First-principles data

AgCd2GaO4 (Pmn21, no. 31) by DFT (LDA) (remark: doubtful: the gap is so narrow that the bands may be crossed or inverted) => calculated E_g (direct) 0.224 eV
BeCu2PbSe4 (I-42m, no. 121), on the lattice of BeCu2GeSe4 by r2SCAN+SOC => N(E) within ~0.2 eV of E_F 0.261 states/eV per atom
Ba2CdCu (R3m, no. 160) by DFT-HSE06 => lowest ω_opt(Γ) (< 0 if imaginary) 41.00 cm⁻¹
DyCu4In (F-43m, no. 216) by DFT-PBEsol (remark: doubtful) => N(E) within ~0.2 eV of E_F 1.575 states/eV per atom
InBiO4 (P2/c), +3% biaxial strain in the (001) plane by DFT-PBEsol (remark: without LO-TO splitting) => maximum zone-center phonon frequency (no LO-TO splitting) 606 cm⁻¹
TaAlB (Cmcm, no. 63), on the lattice of MoAlB by r2SCAN+SOC => calculated band gap 0.00 eV
TaTiV2N4 (Pmm2, no. 25) by DFT-r2SCAN => N(E) within ~0.2 eV of E_F 0.543 states/eV per atom
In3As2Sb (P3m1, no. 156) by PET-OMat-S (machine-learned potential) => enthalpy of formation -0.17 eV/atom
NaLiCdO2 (C2/m) by vdW-DF-C09 (remark: doubtful: it includes the strain energy of another functional's geometry) => enthalpy of formation -1.53 eV/atom
Zn2ScIn3O8 (R-3m, no. 166) by DSH => calculated E_g (direct) 4.633 eV
Ru2CuPtO8 (Immm, no. 71) by DFT-HSE06 => N(E) within ~0.4 eV of E_F 0.255 states/eV per atom
PtPd2Ga (P4/mmm, no. 123) by PET-MAD-S 1.6 (machine-learned potential) => volume per atom 14.7 Å³/atom
V4Mo (R-3m, no. 166), at 12 GPa by DFT-HSE06 => volume per atom 12.8 Å³/atom
CaRu2P2 (I4/mmm, no. 139) by PET-OMat-S (machine-learned potential) (remark: without LO-TO splitting) => maximum zone-center phonon frequency (no LO-TO splitting) 360 cm⁻¹
Zr3In2Si (P4/mmm, no. 123) by PET-OMat-S (machine-learned potential) => volume per atom 20.7 Å³/atom
LuScIn4S8 (C2/m, no. 12) by DFT-PBEsol => length of lattice vector a 13.48 Å, lattice constant b 7.694 Å, c lattice constant 7.701 Å, ρ 4.740 g cm⁻³, ⟨d_NN⟩ 2.569 Å, β (conventional cell) 124.8 degrees
TaCoGe (P4/nmm, no. 129), -0.75% uniaxial strain along [001] by DFT-PBEsol => volume per atom 13.8 Å³/atom
niobium(V) oxide (Fdd2, no. 43) by DFT-PBEsol => lowest ω_opt(Γ) (< 0 if imaginary) 24.78 cm⁻¹, average ε_∞ 2.744, long-wavelength index of refraction (isotropic average) 1.656; vs expt.: Nb2O5 (B, C2/c): refractive index = 2.64 (at 632.8 nm)
ordered Mg0.5Cd0.5O (R3m, no. 160) by PBEsol+D3(BJ) (remark: doubtful) => directional harmonic mean hole mass ⟨1/m_h*⟩⁻¹ 0.584 m0
ordered ZrIn0.5Al0.5 (I-4m2, no. 119) by DFT-PBEsol (remark: without LO-TO splitting) => maximum zone-center phonon frequency (no LO-TO splitting) 274 cm⁻¹
TiMo7 (P4/mmm, no. 123) by HISS+SOC => volume per atom 15.3 Å³/atom
SrGa4O7 (C2/c, no. 15), +0.8% uniaxial strain along [001] by MACE-MPA-0+D3(BJ) (machine-learned potential) => strain energy 0.360 meV/atom, uniaxial tensile stress (negative in compression) 0.993 GPa
LiAu2BiCl6 (R-3, no. 148) by CAM-B3LYP => calculated E_g (direct) 6.493 eV
AgZnInS3 (Cm, no. 8) by DFT-PBEsol => electron effective mass 0.09 m0